DFT results

Zn₇S₂Se₅ [Cm, monoclinic], neutral selenium vacancy defect (site 5 of 5), 42-atom supercell by r²SCAN -> mean radial displacement of the defect's first coordination shell (positive outward) -0.334 Å, maximum atomic displacement in the host lattice 0.649 Å
PdBiTe [P213], neutral Te vacancy, 24-atom cell by r²SCAN -> mean radial displacement of the defect's first coordination shell (positive outward) -0.082 Å, maximum atomic displacement in the host lattice 0.487 Å
Zr₅Ru₆Al [Immm, orthorhombic], neutral zirconium vacancy defect (site 1 of 3), 24-atom supercell by r²SCAN -> mean radial displacement of the defect's first coordination shell (positive outward) 0.025 Å, maximum atomic displacement in the host lattice 0.145 Å
Ti₆GaSi [P6̄m2, hexagonal], neutral titanium vacancy defect (site 2 of 2), 24-atom supercell by r²SCAN -> mean radial displacement of the defect's first coordination shell (positive outward) -0.051 Å, maximum atomic displacement in the host lattice 0.219 Å